Calculated properties

r2SCAN run on O2 Zr1 (C2/m, no. 12) finished: electron band mass = 2.28 mₑ
PBEsol run on Hf1 Sn1 Te4 (I-4, no. 82), (001) plane strained biaxially by +2.4% (remark: doubtful: the gap is so narrow that the bands may be inverted) finished: electron band mass = 0.65 mₑ
PBE run on Ba2 F2 Ga1 In1 O4 (I4/mmm, no. 139) finished: electron band mass = 0.27 mₑ
PBEsol run on Hf1 La1 Li1 O6 Ti1 (F-43m, no. 216) finished: electron band mass = 0.60 mₑ